DFT results

* Y<sub>2</sub>ScHf<sub>3</sub>Ir<sub>6</sub> [Immm, no. 71]: LDA (remark: doubtful: it includes the strain energy of another functional's geometry) formation energy per atom -0.86 eV per atom
* Sc<sub>5</sub>Co<sub>4</sub>Ga [P4/mmm, no. 123]: HSE (remark: doubtful: it includes the strain energy of another functional's geometry) formation energy per atom -0.50 eV per atom